Simulation summary

Compound & Space group & Case & Functional & Remark & Result \\
\hline
gas-phase reaction Ir(C5Me5)(C2H4)2 → Ir(C5Me5)(C2H4) + C2H4 & - & - & CCSD(T)//PBE0-D3(BJ) & not checked against measurements & bond strength as the dissociation enthalpy at T = 298 K 198.7 kJ/mol \\
gas-phase reaction Al(CH3)2Br → Al(CH3)2 + Br & - & - & CCSD(T)//PBE0-D3(BJ) & not checked against measurements & molar enthalpy of reaction at 298 K 444.3 kJ/mol \\
amorphous oxide with a metal composition of In:Ga:Zn = 3:2:1 & - & O atom (bonded to 2 In and 1 Ga at 1.86 to 2.11 Å) (the higher in coupling of 2 such), pristine structure from quench run 2 & r²SCAN with semicore states & such values missed their lab check; a learned potential made the glass & electric quadrupole coupling constant C_Q of the O-17 nucleus 5.54 MHz \\
InGaZnO4 & P2/m & P on O's site, with its cations ordered, on the O site with 2 Ga + 2 Zn neighbours at a mean 2.03 Å, net spin 0 μB at charge +1 and 1 μB at charge 0, in a metastable form at charge +1 & HISS & one charge is never the lowest (negative U); other motions may carry the capture; one vibration describes it poorly; from an extrapolated curve; such barriers missed their lab check, and real ones can be far lower & non-radiative hole-capture barrier by Marcus theory, starting from charge state 0 0.02 eV \\
Ru(0001)/a-SiO$_2$/Ru(0001) MIM structure with 1.1 added oxygen atoms per nm² & - & Si atom (bonded to 4 O at 1.60 to 1.63 Å; 5.5 Å into the amorphous SiO2 from the electrode's outer plane) in a stack & PBEsol ΔSCF on r²SCAN geometries & atoms' shifts narrowly missed their lab check; one small model of the interface; the oxide's binding energies are probably too high & Si 2p binding energy relative to the Fermi level, calibrated to one measured line 103.18 eV \\
Ir & Fm-3m & Rh on Ir's site at the intrinsic stacking fault on (111) & DFT (r2SCAN) & not checked against measurements & ΔE$_{seg}$ (site adjacent to the fault plane, nearest position, negative = segregation favored) -0.052 eV \\
(Ga, Nb) co-doped CaTiO$_3$ perovskite (1 Ga and 1 Nb on Ti sites per 8 f.u.) & - & most favorable arrangement found, cell and ions relaxed, space group P1, referred to pseudo-cubic axes a ≤ b ≤ c & DFT-LDA & the same calculation in r2SCAN+rVV10 missed its lab check; functionals disagree on how polar it is; the cell is polar, so this may be a frozen ferroelectric's response & soft-mode frequency (E ∥ a) 55 cm⁻¹; ω$_{soft}$ (E ∥ b) 87 cm⁻¹; wavenumber of the soft transverse optical phonon polarised along c 55 cm⁻¹; relative weight of the soft mode in the phonon part of the permittivity (E ∥ a) 0.39; ratio of the soft-mode dielectric strength to the ionic permittivity along b 0.43; ratio of the soft-mode dielectric strength to the ionic permittivity along c 0.45 \\
dissociation of Mo(HBr)(NH)* into Mo(NH)* and HBr* on Mo/N-terminated β-Mo$_2$N(001) & - & - & harmonic transition-state theory on RPBE//rev-vdW-DF2 & - & log10 of the forward rate constant in s⁻¹ at 200 °C 8.1; log10 of the forward rate constant in s⁻¹ at 300 °C 8.9; log10 of the forward rate constant in s⁻¹ at 400 °C 9.4 \\
amorphous Al$_2$O$_3$ with a surface fluorine density of 7.2 nm⁻² & - & surface Al atom (bonded to F and 3 O; 1.6 Å below the adsorbate-free surface's top heavy atom) beside intact adsorbed AlMe3, areal coverage of 0.90 per square nanometer & HSE06 ΔSCF on r²SCAN+rVV10 geometries & its lab check passed, but had no case like this; one small patch, and a learned potential made the glass; the surface is metastable, as it has a lower form; partly dissociated, with a bond stretched by over 18%; at best metastable, as a reacted form is lower; a bond of the surface opens & ΔE$_B$(Al 2p3/2) relative to the substrate line -0.05 eV \\
gas-phase dissociation Ta(tBu)Cl4 → Ta(tBu)Cl3 + Cl & - & - & B2GP-PLYP-D3(BJ)//ωB97X-D3(BJ) & not checked against measurements & bond dissociation energy at 0 K 3.82 eV \\
aqueous cleavage of the Si-F bond of Si(SiH3)3-F (a cluster model of silicon after a halogen's etch) by water (helped by F⁻) & - & 3 additional explicit H₂O, etchant at 1 mol L⁻¹, associative reaction path & LC-ωPBE-D3(BJ)/SMD//B3LYP-D4 & this method missed its lab check & Gibbs energy change ΔG for forming the prereaction complex from the separated reactants at 25 °C 26.1 kJ/mol; first transition-state Gibbs energy referenced to infinitely separated reactants (silicon–oxygen bond formation and 2 hydrogen transfers, 25 °C) 49.4 kJ/mol; Gibbs free energy of the intermediate (adduct) relative to the separated reactants at 25 °C 43.7 kJ/mol; ΔG‡(TS2) with respect to the separated reactants for Si–F bond scission at 25 °C 55.9 kJ/mol; free energy of the product complex with respect to the isolated reactants at 25 °C 17.8 kJ/mol \\
single CH$_4$ molecule on a pristine freestanding hexagonal SiO$_2$ bilayer & - & - & RPBE-D3(0) on r²SCAN+rVV10 geometries & r2SCAN+rVV10 missed its lab check on the few such cases measured & physisorption energy (negative if bound) -0.131 eV; energy in the potential well inside the pore with respect to the isolated gas species 0.487 eV \\
amorphous oxide with a metal composition of In:Ga:Zn = 3:1:2 & - & O atom (bonded to 1 In and 3 Zn at 1.87 to 2.25 Å), pristine structure from quench run 5 & DFT (r2SCAN) & such values missed their lab check; a learned potential made the glass & electric quadrupole coupling constant C_Q of the O-17 nucleus 1.75 MHz; electric-field-gradient (EFG) asymmetry η 0.34 \\
diamond-cubic Ge & - & divacancy (V2), at the measured lattice, charge -2, spin 1, about C2h symmetry, nucleus: Ge with 4 Ge at 2.45 to 2.46 Å, 6.19 Å from the atom with the most spin, mean of 4 alike & DD-PBE0 on HSE06 geometries & the ground state is unsure; probably depends on the cell's size; the isotropic part lacks core polarization & isotropic ⁷³Ge hyperfine constant -4.20 MHz; ⁷³Ge dipolar hyperfine constant T (A∥ = a$_{iso}$ + 2T) -0.31 MHz \\
insertion reaction TiBr$_4$ + SiH$_2$ → Ti(SiH$_2$Br)Br$_3$ in the gas phase & - & - & r²SCAN-D4//ωB97X-D3(BJ) & the same calculation in ωB97M-V missed its lab check on transition metals' reaction enthalpies & enthalpy change from reactants to products at 298 K -163.2 kJ/mol \\
amorphous HfO$_2$ with 6.7×10¹⁴ OH/cm² & - & MoOF4 adsorbed, in-plane cell area 1.19 nm² & ωB97M-V//r²SCAN+rVV10 & not checked against measurements; includes a rearrangement of the surface; one patch of a glass that a learned potential made; the adsorbed molecule has a nearly broken bond & energy of molecular adsorption, with negative values meaning bound -2.31 eV \\